According to LDA+U, Cd<sub>Ni</sub> in CdI2-type nickel(IV) oxide (doped with 16.7% cadmium) has a computed electronic gap between occupied and empty levels of 0.198 eV. At the evGW0@r2SCAN level, Y2AlN3 in C2/m shows a computed band gap of 1.33 eV. At the DFT-PBEsol level, Sb<sub>Ge</sub> in tetragonal Cu<sub>9</sub>Al<sub>2</sub>Ge in P4/mmm (on 1 of 4 sublattice sites) shows an energy of substitution of 0.63 eV. According to DFT-r2SCAN, the (100) surface of V2O3 in C2/m (9.9 Å film) has a surface energy of 1.17 J m⁻². According to GAM, C<sub>N</sub> (site 3 of 6) in monoclinic In<sub>2</sub>Al<sub>2</sub>N<sub>3</sub>Sb in Pm (on 1 of 12 sublattice sites) (remark: doubtful: it includes the strain energy of another functional's geometry) has an energy of substitution of 1.69 eV. According to DFT-r2SCAN, a (100)-oriented surface of monoclinic Sc<sub>6</sub>GeTe<sub>5</sub> in C2/m (10.0 Å slab) has a mean distance to the closest neighbouring atom of 2.748 Å, a film thickness measured between the outermost atomic centers of 9.143 Å and a separation of the closest pair of atoms of 2.563 Å. According to DFT-r2SCAN, the (10-10) surface of BaRh2Zn in R-3m (7.7 Å film) has a work function of 3.36 eV. At the DFT-r2SCAN level, a (010)-oriented surface of monoclinic Sc<sub>6</sub>SiS<sub>5</sub> in C2/m (11.0 Å slab) shows a mean distance to the closest neighbouring atom of 2.571 Å, a film thickness measured between the outermost atomic centers of 9.431 Å and a separation of the closest pair of atoms of 2.488 Å. At the DFT-HSE06 level, neutral Ca<sub>i</sub> in orthorhombic CaMn<sub>2</sub>NAs in Cmcm (supercell size: 30 atoms, reference: pure elements) (remark: doubtful: it includes the strain energy of another functional's geometry) shows a defect formation energy of 5.69 eV. According to DFT-r2SCAN, In<sub>Sn</sub> in orthorhombic BaAu<sub>2</sub>SnS<sub>4</sub> in C222<sub>1</sub> (on 1 of 4 sublattice sites) has a lattice parameter along the a axis of 6.753 Å, a lattice constant b of 11.07 Å, a unit-cell edge length c of 11.01 Å, a mean dopant–neighbour distance over the 4 closest atoms of 2.491 Å and a ΔV/V (per-atom volumes) of -1.527 %. According to vdW-DF3-opt2, a (100)-oriented surface of tetragonal Ge<sub>3</sub>Si<sub>2</sub>C in I-4m2 (H-capped slab of thickness 5.5 Å) has an EA of 3.87 eV. According to v2-sregTM, K substituting for Ti in C54 TiSi2 in Fddd (25% K) has an average DOS within approximately ±0.4 eV of the Fermi level of 0.502 states/eV per atom.